Calculated properties

tetragonal Sr<sub>2</sub>Ag (I4/mcm, #140) | r2SCAN | theoretical band gap 0.00 eV
monoclinic Ga<sub>3</sub>AlB<sub>4</sub>N<sub>8</sub> (Cm, #8), V<sub>Ga</sub> (q = 0) center (site 1 of 2), 32-atom cell, from the pure elements | LDA (remark: doubtful: it includes the strain energy of another functional's geometry) | ΔE<sub>f</sub> 5.95 eV
GdTlTe2 (R-3m), (11-20) surface, 8.8 Å film | r2SCAN | maximum atom-resolved spin moment 6.819 μ_B
CaGeO3 perovskite (Pnma), B substituting for Ge, 1 in 8 | r2SCAN+D3(BJ)-ATM | total spin moment per cell 1 μ_B | maximum atom-resolved spin moment 0.432 μ_B
orthorhombic CsHg<sub>2</sub>GaSe<sub>4</sub> (I222, #23), (001) surface, 13.7 Å film | LDA | ionization energy 5.35 eV
monoclinic TaW<sub>4</sub>Mo (P2<sub>1</sub>/m, #11), (010) surface, 8.9 Å film | PBEsol | D(E) averaged from about 0.2 eV below to about 0.2 eV above E<sub>F</sub> 0.705 states/eV per atom
TaH<sub>2</sub>, (111)-oriented film, about 10 Å thick, with O for the outermost H | MS-B86bl | WF 4.80 eV
tetragonal ScB<sub>4</sub> (P4/mbm, #127), Nb<sub>Sc</sub> center, 1 in 8 | r2SCAN | D(E) averaged from about 0.4 eV below to about 0.4 eV above E<sub>F</sub> 0.145 states/eV per atom
rhombohedral BaBiO<sub>3</sub> (R-3, #148), Co<sub>Bi</sub> center (site 2 of 2), 1 in 6 | r2SCAN+rVV10 | substitution energy 0.73 eV
tetragonal CuLi2TaTe4 (#111) | LDA | cell volume per atom 28.9 Å^3/atom
tetragonal Y2RuF2(100) surface (No. 139), 7.0 Å film | PBEsol | avg. NN distance r<sub>NN</sub> 2.367 angstrom | film thickness (nucleus to nucleus) 7.173 angstrom | min. internuclear distance 2.192 angstrom
Pd7Ag5 (Pmm2), Li substituting for Pd (site 1 of 5), 1 in 21 | optPBE-vdW | D(E) averaged from about 0.4 eV below to about 0.4 eV above E<sub>F</sub> 0.745 states/eV per atom
orthorhombic In<sub>8</sub>Bi<sub>4</sub>SeS<sub>3</sub> (C222, #21) | HSE06 (remark: doubtful: the cell and its end members may not have kept one structure) | mixing energy relative to In<sub>2</sub>BiSe and In<sub>2</sub>BiS in the I41/amd structure 1.480 meV/atom
In2GaP2As (I-4m2), (100) surface, 8.2 Å film | HSE06 | theoretical lowest direct bandgap 1.721 eV
AgAuLiPO4 (I-4) | PBEsol | ΔE<sub>f</sub> -1.38 eV per atom
SnSi3Ge4 (Fmm2) | LDA | theoretical width of the largest electronic gap close to E<sub>F</sub> 0.329 eV | theoretical energy gap between occupied and unoccupied states 0.329 eV
Zr2C (P-3m1) | TM | D(E) averaged from about 0.4 eV below to about 0.4 eV above E<sub>F</sub> 0.805 states/eV per atom
tetragonal Al<sub>2</sub>Te<sub>2</sub>Se (I4<sub>1</sub>md, #109) | PBEsol | highest Gamma-point phonon wavenumber of the calculated cell 418.0 cm^-1
monoclinic Ti<sub>2</sub>Si<sub>3</sub>C<sub>5</sub> (Cm, #8) | r2SCAN | ΔE<sub>f</sub> -0.25 eV per atom
orthorhombic FeSb<sub>2</sub> (Pnnm, #58), (001) surface, 4.7 Å film | PBEsol | spin polarisation in the vicinity of the Fermi level -47.47 % | maximum atom-resolved spin moment 1.937 μ_B
orthorhombic BaAsF (Cmcm, #63) | SevenNet-l3i5 (machine-learned potential) | minimum optical phonon frequency ω<sub>min</sub> at the Γ point (imaginary modes negative) 26.75 cm^-1
tetragonal SrGa<sub>6</sub> (P4/nbm, #125) | r2SCAN (remark: doubtful) | ΔE<sub>f</sub> -0.30 eV per atom
hexagonal CdTe, (10-10) surface, 11.9 Å film | PBEsol | surface energy per unit area 0.24 J/m2
orthorhombic LaYO<sub>3</sub> (Pnma, #62), (001) surface, 5.8 Å film | HSE06 | theoretical lowest direct bandgap 4.436 eV